Calculated properties

crystal & space group & functional & result \\
\hline
CaHfZrIr$_2$ intermetallic & #119 & r²SCAN & field gradient Vzz (Ca) 1.47 ×10²¹ V/m²; field gradient's asymmetry (Ca) 0.00; quadrupole coupling size (Ca) 1.45 MHz; highest NQR line (Ca) 0.311 MHz; field gradient Vzz (Hf) 15.9 ×10²¹ V/m²; field gradient's asymmetry (Hf) 0.00 \\
RbAgTeCl$_6$ & #149 & r2SCAN+rVV10 & field gradient Vzz (Te) -0.37 ×10²¹ V/m²; field gradient's asymmetry (Te) 0.00; field gradient Vzz (Cl) 15.9 ×10²¹ V/m²; field gradient's asymmetry (Cl) 0.31; quadrupole coupling size (Cl) 31.3 MHz; highest NQR line (Cl) 15.9 MHz \\